Computed values

r²SCAN on HSE06 geometries gives an aluminum vacancy defect in α-alumina (charge 0, spin 3/2, about C3 symmetry, nucleus: Al with 6 O at 1.76 to 2.08 Å, 1.94 Å from the atom with the most spin, mean of 3 alike) (remark: the ground state is unsure) a ²⁷Al C_Q of -5.03 MHz and an atomic spin population (Voronoi partitioning) of -0.007 electrons.
HSE06 gives N on Al's site in wurtzite AlN [P63mc] (charge -1, spin 1/2, about Cs symmetry, nucleus: Al with 4 N at 1.87 to 1.95 Å, 2.33 Å from the atom with the most spin, mean of 2 alike) a ²⁷Al C_Q of 5.06 MHz, an electric field gradient asymmetry parameter of 0.57, an atomic spin population (Voronoi partitioning) of 0.016 electrons, a spin-up minus spin-down s occupation in the atom's PAW sphere of 0.001 electrons, a l = 1 component of the spin population in the atom's PAW sphere of 0.002 electrons and a d contribution to the site's PAW-sphere spin magnetisation of 0.005 electrons.